Simulation summary

compound; system; functional; remark; quadrupole coupling C_Q of ¹¹⁵In [MHz]; field-gradient asymmetry η
amorphous indium gallium oxide with an atomic In:Ga ratio of 3:1; "In atom (neighbours O at 2.11, 2.13, 2.20, 2.30 and 2.38 Å; H at 1.81 Å; nearest metal In at 3.22 Å; 1.81 Å from the defect) at an O vacancy holding two H (charge 0; as two H on metals; the missing O was bonded to 4 In; nearest metals In at 2.2 Å, In at 2.2 Å, In at 2.2 Å, In at 2.4 Å and In at 3.7 Å)"; r²SCAN; "such values missed their lab check, which had only other elements; a learned potential made the glass"; -241; 0.16